Calculated properties

1. Sr2MgAg3Bi4 (space group P-4m2): DFT (r2SCAN) density of states within about 0.4 eV of the Fermi energy 0.138 states/eV per atom
2. (110)-oriented tetragonal Pt₃Ag₂ surface (space group I4/mmm), d_slab = 5.9 Å: hybrid DFT (HSE06) (remark: doubtful: it includes the strain energy of another functional's geometry) surface energy γ 1.51 J/m2
3. tetragonal FePd₂Ni₅ (space group I4/mmm), neutral Pd vacancy (V(Pd)), 32-atom supercell, elemental reference states: DFT (PBEsol) formation energy E_f 1.44 eV
4. rock-salt BaO: DFT (PBEsol) isotropic shear modulus μ (Hill approximation) 37.60 GPa, E_Hill 97.16 GPa, C11 135.2 GPa, C12 49.16 GPa, C44 34.36 GPa, Voigt-Reuss-Hill Poisson ratio ν_VRH 0.292; vs observed: shear modulus 36.7 GPa (rock salt, 280 K, adiabatic, Hill average of single-crystal constants, ultrasonic pulse), C11 122 GPa (cubic, single crystal, 298 K), C12 48.1 GPa (single crystal, 293 K, ultrasonic), C44 33.68 GPa (rock salt, 298 K), Poisson's ratio 0.256 (rock salt, single crystal, 298 K, Hill average from single-crystal constants, ultrasonic pulse)